## Pd3In3Sn2 [R3m, No. 160]
PET-MAD-S 1.6 (machine-learned potential) results
cell volume per atom: 21.6 Å^3/atom